Calculated properties

Task: estimate the PBEsol on rescaled r2SCAN geometries result for a freestanding (0001) thin film (t = 1.78 nm) of hexagonal Re (P6_3/mmc, no. 194) (number of atomic layers: 8, T: 300 K, transport axis: [1-100]) (remark: not checked against measurements).
Answer: ballistic conductance per width G/W at -0.2 eV relative to the Fermi level 31.2 G₀/nm, ballistic conductance per width G/W at -0.1 eV relative to the Fermi level 27.7 G₀/nm, ballistic conductance per width G/W at +0.1 eV relative to the Fermi level 23.5 G₀/nm and ballistic conductance per width G/W at +0.2 eV relative to the Fermi level 24.2 G₀/nm

Task: estimate the RPBE on rescaled r2SCAN geometries result for a freestanding (100) thin film (t = 0.69 nm) of cubic ScAl2 (Fd-3m, no. 227) (7 atomic layers, Al-terminated on both faces, 300 K, current along the less conductive in-plane <110> axis) (remark: not checked against measurements; the relaxation wasn't fully converged; functionals differ widely on its moments).
Answer: ballistic conductance per width G/W at -0.2 eV relative to the Fermi level 4.10 G₀/nm, ballistic conductance per width G/W at -0.1 eV relative to the Fermi level 3.79 G₀/nm, ballistic conductance per width G/W at +0.1 eV relative to the Fermi level 3.23 G₀/nm and ballistic conductance per width G/W at +0.2 eV relative to the Fermi level 3.00 G₀/nm